crystal, symmetry, method, result
Ca3Ti5O12, C2/c, HSE06, calculated lowest direct bandgap 2.36 eV
C16H10O5, "Pc, no. 7", HSE06, calculated lowest direct bandgap 4.62 eV; calculated E_g (with SOC) 4.29 eV
InHCl4, C2/c, HSE06, calculated lowest direct bandgap 5.13 eV; calculated E_g (with SOC) 5.12 eV
CsK3Cd2H8, P-3m1, r2SCAN, calculated lowest direct bandgap 3.07 eV